First-principles data

crystal, symmetry, case, theory, remark, result, experiment
SrIrCuZn, R3m, -0.5% uniaxial strain along [1-100], PBEsol, -, volume 21 Å³/atom, -
La₂AuCu, P4/mmm, -, PET-OMat-S (machine-learned potential), -, elastic constant C44 17.65 GPa; Poisson's ratio (Hill average) 0.344; longitudinal speed of sound in a polycrystal 3.133 km/s; transverse speed of sound in a polycrystal 1.529 km/s; elastic Debye temperature 172.9 K, -
Cu₃Al, R3̄m, -, MACE-MPA-0 (machine-learned potential), -, formation energy 0.0 eV/atom, Cu3Al (phase not stated): formation enthalpy -16.8 kcal/mol (298 K)
CdZn₂Se₂Te, Cmc2₁, -, PBEsol, -, bulk modulus 55 GPa, -
CsLiSeO4, F-43m, -, r2SCAN, -, formation energy -1.6 eV/atom, -
Cr₂Fe, P3̄m1, under 2.5 GPa pressure, r2SCAN, doubtful, volume 12 Å³/atom, -
TaVGa, Imma, -, r2SCAN, -, longest distance from V to its first shell of neighbours 2.532 Å, -
LaYTe₂F₂, P2/m, -, SCAN, doubtful: it includes the strain energy of another functional's geometry, formation energy -2.9 eV/atom, -